Simulation summary

r2SCAN+rVV10 gives a neutral Sb vacancy (site 2 of 2) in GeSb2S4 (R3m) (28-atom cell, from the pure elements) (remark: doubtful: it includes the strain energy of another functional's geometry) an E_f of 0.65 eV.
r2SCAN predicts that P substituting for S in Co3S4 (Fd-3m) (12.5% P) has an a of 9.249 Å, a mean dopant-site bond length (CN = 4) of 2.214 Å and a relative change in volume per atom of -0.146 %.